First-principles data

We ran r2SCAN+rVV10 on BiHg4S4Tl in F-43m, No. 216 and found that its volume per atom is 38 Å³ per atom. When Sr3Mo2O7 in C2/c is calculated with r2SCAN+U, the volume per atom is 14 Å³ per atom. We ran r2SCAN+U on copper stannate (CuSnO3) in P-1, No. 2 and found that its volume per atom is 12 Å³ per atom. When O5SbY2 in C2, No. 5 is calculated with r2SCAN+rVV10, the volume per atom is 14 Å³ per atom. We ran r2SCAN+U+rVV10 on CrSnF7 in P21/c and found that its volume per atom is 13 Å³ per atom. When Bi3InTe6 in R3m is calculated with r2SCAN+rVV10, the volume per atom is 35 Å³ per atom. When AgAlNi4Zn4 in P4/mmm, No. 123 is calculated with r2SCAN+rVV10, the volume per atom is 12 Å³ per atom. When GaO2Sr3 in Pmmn, No. 59 is calculated with r2SCAN meta-GGA, the volume per atom is 22 Å³ per atom.